Calculated properties

Calculations on tellurium-doped ZrO2, antipolar orthorhombic phase (Pbca), dopant concentration 3.12% of cation sites (fully relaxed Zr31TeO64 supercell, one special quasi-random structure) with r2SCAN+rVV10 yield an effective coordination number of Te of 4.5, a mean bond length of Te of 2.074 Å, an effective coordination number of Zr of 6.8, a mean bond length of Zr of 2.151 Å, an effective coordination number of O of 3.4 and a mean bond length of O of 2.147 Å.

Calculations on Te-doped m-HfO2 (P21/c), 12.5 cat% Te (fully relaxed Hf28Te4O64 supercell, one special quasi-random structure) with r2SCAN+rVV10 yield an effective coordination number of Te of 4.3, a mean bond length of Te of 2.046 Å, an effective coordination number of Hf of 6.8, a mean bond length of Hf of 2.131 Å, an effective coordination number of O of 3.3 and a mean bond length of O of 2.126 Å.

Calculations on tetragonal (P42/nmc) Hf0.5Zr0.5O2 with Te on 3.12% of the cation sites (stress-free, one quasi-random Zr16Hf15TeO64 cell) with r2SCAN+rVV10 yield an effective coordination number of Te of 4.7, a mean bond length of Te of 2.073 Å, an effective coordination number of Hf of 6.5, a mean bond length of Hf of 2.137 Å, an effective coordination number of Zr of 6.6 and a mean bond length of Zr of 2.150 Å.

With r2SCAN+rVV10, we obtain for TiO2 (anatase, 8 f.u. cell, 2 Te in place of Ti) (SG P-1, 1 SQS cell, unstressed) (remark: not checked against measurements) an effective coordination number of Te of 3.8, a largest displacement of Te from its ideal site of 0.35 Å and a largest displacement of O from its ideal site of 0.86 Å.